DFT results

Crystal  System  Method  Remark  Result
the reaction Si2Cl6* → SiCl2SiCl3* + Cl* on Si-terminated tetragonal MoSi2(112) precovered with 12.1 F per nm²  1.24 nm² cell  r2SCAN+rVV10//rev-vdW-DF2  the same calculation in rev-vdW-DF2 missed its lab check on clean surfaces' barriers; the surface itself rearranges; the layer rearranges into a higher form than its reference, and a lower one may exist; may include a further rebuilding of the surface; the clean surface's value is doubtful; it binds differently on the clean surface  difference in gas-referenced transition-state energy between the covered and clean surfaces (covered − clean) 4.36 eV
AlN (aluminum nitride)  titanium–germanium complex (Ti_Al–Ge_Al), charge -1, spin 1/2, about Cs symmetry, nucleus: Ge with 3 N at 1.96 to 1.98 Å and 1 Ti at 2.62 Å, part of the defect, 2.62 Å from the atom with the most spin  DD-PBE0 on HSE06 geometries  the isotropic part lacks core polarization  a_iso(⁷³Ge) 49.8 MHz; ⁷³Ge anisotropic hf coupling A_aniso (A∥ = A_iso + 2A_aniso) 1.14 MHz
substitutional fluorine impurity (F_O) in amorphous InGaZnO4  mean over 4 sites with 1 Ga + 1 Zn around the defect's anion  HSE06 hybrid DFT  a learned potential made the glass; not checked against measurements; a lower hop is often missed; one hop doesn't show how mobile it is; the sites that gave a value needn't be typical  lowest energy barrier for one F jump between sites at charge state +1 1.23 eV
gas-phase abstraction SiH(N(CH3)2)3 + CH3 → SiH(N(CH2)(CH3))(N(CH3)2)2 + CH4  -  ωB97X-D3(BJ)  -  C–H bond distance (reacting bond, first reactant) 1.10 angstrom; Mayer bond index for the C-H bond that reacts in the first reactant 0.95; Hirshfeld (stockholder) charge on the carbon atom at the site of reaction in the first reactant -0.06 e